| formula | symmetry | method | remark | ΔE_mix vs. Fm-3m Al and Fm-3m Ag [meV per atom] |
|---|---|---|---|---|
| AgAl3 | Pm-3m | MACE-MPA-0 (machine-learned potential) | doubtful: the cell and its end members may not have kept one structure | 37.63 |
| AlAg3 | Pm-3m | MACE-MPA-0 (machine-learned potential) | - | -47.97 |